| compound | system | method | remark | shortest C_ads–Ta_surf bond distance [Å] | shortest H_ads–Ta_surf bond distance [Å] | largest change in Pt–C bond distance upon adsorption [Å] | largest change in d(C–C) from the free to the adsorbed molecule [Å] | largest change in C–H bond distance upon adsorption [Å] |
|---|---|---|---|---|---|---|---|---|
| Pt(MeCp)Me3 adsorbed on bare θ-TaN(0001), ending in Ta | coverage 1.12 per nm², intact | r²SCAN+rVV10 | partly dissociated, with a bond stretched by over 18%; the surface is metastable, as it has a lower form; at best metastable, as a reacted form is lower in r2SCAN+rVV10 | 2.10 | 2.04 | 1.293 | 0.130 | 0.072 |